Simulation summary

crystal, space group, system, method, remark, result
CuAl, -, "(110) slab, thickness ≈ 14 Å, In substituted for the outermost Al", PBEsol, -, vacuum work function 4.08 eV
Heusler AlRu2Nb, -, -, PBE, -, D(E) averaged from about 0.2 eV below to about 0.2 eV above E_F 0.075 states/eV per atom
MoN, P63/mmc, "point defect Ti_Mo (site 1 of 2), 1 in every 16 substituted", PBE, -, substitution energy -3.04 eV
Li4OI2, I4/mmm, -, HSE06@PBE, -, computed min. direct gap 5.942 eV
YLaO3, P3m1, "point defect V_O⁰ (4-fold site), 30-site supercell", LDA, -, average outward relaxation of the first-neighbor shell around the defect 0.005 Å; maximum host-atom displacement 0.099 Å
VSiC2, P3m1, -, LDA, -, D(E) averaged from about 0.4 eV below to about 0.4 eV above E_F 0.550 states/eV per atom; spin polarisation of the electronic states near the Fermi level 8.31 %; maximum site-projected spin moment 0.430 μ_B
AlGa2P3(100), I-4m2, t_film = 7.7 Å, PBEsol+D3(BJ), doubtful: it includes the strain energy of another functional's geometry, E_surf 1.22 J/m2
AlInN2, Pna21, -, PBEsol, -, cell parameter a 5.715 Å; lattice constant b 6.636 Å; unit-cell edge length c 5.363 Å; density ρ 5.546 g/cm^3; avg. NN distance r_NN 1.955 Å; shortest interatomic distance 1.886 Å
V2Nb4C3, C2/m, -, MACE-MPA-0 (machine-learned potential), without LO-TO splitting, highest-frequency Γ mode without LO–TO splitting 609 cm-1
ZnNiLaSi(100), Cmmm, t_film = 10.4 Å, r²SCAN, doubtful: it includes the strain energy of another functional's geometry, E_surf 1.20 J/m2
Au, Im-3m, "(111) surface, 4.8 Å film", PBE+D3(BJ), doubtful, D(E) averaged from about 0.2 eV below to about 0.2 eV above E_F 0.218 states/eV per atom
face-centered cubic Rh, -, "point defect Fe_Rh, Fe doping level: 3.7%", r²SCAN, -, D(E) averaged from about 0.4 eV below to about 0.4 eV above E_F 1.312 states/eV per atom; spin polarisation of the electronic states near the Fermi level 6.62 %; total spin magnetic moment of the cell 3.124 μ_B; maximum site-projected spin moment 3.312 μ_B
InSc3N4, R-3m, "point defect Pb_In, 1 in every 4 substituted", PBEsol, -, computed largest E_g near the Fermi energy 0.395 eV; computed occupied-unoccupied gap 0.000 eV
ZnHgCd2S4, P3m1, -, MACE-MPA-0 (machine-learned potential), -, Hill shear modulus 16.70 GPa; modulus of elasticity (Hill average) 45.27 GPa; C11 72.85 GPa; C12 43.09 GPa; C13 35.21 GPa; C33 97.83 GPa
Ga4Se3S, Pm, "point defect As_Se (site 3 of 3), 1 in every 12 substituted", r²SCAN+D3(BJ), doubtful, total spin magnetic moment of the cell 0.001 μ_B; maximum site-projected spin moment 0.000 μ_B
S-phase Al2CuMg, -, "point defect V_Mg⁰, 32-site supercell", r²SCAN+D3(BJ), -, D(E) averaged from about 0.4 eV below to about 0.4 eV above E_F 0.273 states/eV per atom
HfO2, P42/nmc, "(100) surface, 9.0 Å film", HSE06@PBE, -, ionisation energy 6.25 eV
AgAl, R-3m, -, PBE, -, mean atomic volume 17.0 Å³ per atom
spinel Ti2LiO4, -, "point defect Cl_O, Cl doping level: 6.25%", r²SCAN, -, D(E) averaged from about 0.4 eV below to about 0.4 eV above E_F 0.399 states/eV per atom
AlGaO3, R3c, "point defect Pb_Ga, 1 in every 8 substituted", PET-OMat-S (machine-learned potential), -, substitution energy 4.35 eV
Nb2CSn MAX phase, -, "point defect Sb_Sn, Sb doping level: 12.5%", r²SCAN, -, cell parameter a 3.283 Å; unit-cell edge length c 13.65 Å; mean dopant-site bond length (CN = 12) 3.118 Å; relative change in volume per atom 0.190 %
Pb4AuPd, I422, -, PET-OMAD-S (machine-learned potential), doubtful: the cell and its end members may not have kept one structure, "E_mix (ref. PdPb2 and AuPb2, both I4/mcm) 3.117 meV per atom"
TiCr2Si6, C222, "(001) surface, 6.3 Å film", LDA, doubtful, D(E) averaged from about 0.2 eV below to about 0.2 eV above E_F 0.757 states/eV per atom
HgNa2O2(100), I4/mmm, t_film = 6.9 Å, PBE, -, EA 2.26 eV